When a Ge/Si₀.₆₈₇₅Ge₀.₁₈₇₅Sn₀.₁₂₅ heterostructure, (001) orientation, at the in-plane lattice constant of Si₀.₂₁₈₇₅Ge₀.₇₈₁₂₅ is calculated with HSE06+SOC, the conduction band offset (second layer relative to the first layer) is -0.291 eV, the valence band offset (first layer relative to the second layer) is 0.394 eV, the calculated E_g(first layer) is 0.708 eV and the calculated E_g(second layer) is 0.812 eV.
When I4/mcm W2B(001) on P63/mmc MoSe2(0001) is calculated with r²SCAN+rVV10 with HSE06 band edges (remark: this method failed a lab check: a barrier's change between two metals on one substrate), the Φ_Bn is 0.574 eV and the Φ_Bp is 0.827 eV.
When orthorhombic KAs (001)/cubic GaAs (110) is calculated with r²SCAN+rVV10, the work of separation per unit area is 0.275 J m⁻², the minimum distance across the interface d_min is 3.22 angstrom and the interface dipole Δ is -1.90 eV.
When a cubic FeCo (110)/rhombohedral BaTiO₃ (11-20) Schottky contact is calculated with r²SCAN+rVV10 with HSE06 band edges (remark: this method failed a lab check: a barrier's change between two metals on one substrate), the Φ_Bn is 0.243 eV and the Φ_Bp is 3.42 eV.
When hexagonal Cr₂AlC (0001)/orthorhombic Sr₂Si (001) is calculated with r²SCAN+rVV10, the minimum distance across the interface d_min is 2.50 angstrom and the interface dipole Δ is 2.42 eV.
When a cubic CaS (100)/tetragonal BaTe₃ (100) stack, coincidence cell 2 is calculated with r²SCAN+rVV10 with HSE06 band edges, the valence band offset (film relative to the substrate) is 0.0223 eV and the conduction band offset (film relative to the substrate) is 2.04 eV.
We ran r²SCAN+rVV10 on two-layer Nb₃GeTe₆ (remark: this method failed a lab check: work of separation) and found that its separation energy per unit area is 0.360 J m⁻².
We ran r²SCAN+rVV10 with HSE06 band edges on a cubic YIr₂ (110)/tetragonal InGaSb₂ (100) [zincblende (110)] Schottky contact (remark: this method failed a lab check: a barrier's change between two metals on one substrate) and found that its Φ_Bn is 0.110 eV and its Φ_Bp is 0.00199 eV.
We ran r²SCAN+rVV10 with HSE06 band edges on a 3C-Ag (100)/tetragonal SrTiN₂ (001) Schottky contact (remark: this method failed a lab check: a barrier's change between two metals on one substrate) and found that its Φ_Bn is 0.835 eV and its Φ_Bp is 1.08 eV.
When a cubic Ca₃BiN (110)/cubic Ge (110) stack is calculated with r²SCAN+rVV10 with HSE06 band edges, the valence band offset (film relative to the substrate) is -0.197 eV and the conduction band offset (film relative to the substrate) is -0.160 eV.
We ran HSE06+SOC on a Ga₀.₁₈₇₅Al₀.₈₁₂₅Sb/In₀.₀₆₂₅Ga₀.₉₃₇₅As₀.₃₁₂₅Sb₀.₆₈₇₅ heterostructure, (001) orientation, at the in-plane lattice constant of GaSb and found that its conduction band offset (second layer relative to the first layer) is -0.763 eV, its valence band offset (first layer relative to the second layer) is -0.307 eV, its calculated E_g(first layer) is 1.37 eV and its calculated E_g(second layer) is 0.301 eV.
When rhombohedral GeSb₂Te₄ (0001)/rhombohedral RbSmS₂ (0001) is calculated with r²SCAN+rVV10, the work of separation per unit area is 0.230 J m⁻², the minimum distance across the interface d_min is 3.81 angstrom and the interface dipole Δ is 1.97 eV.